First-principles data

## KB4F13 in P1
r²SCAN results
calculated band gap: 9.10 eV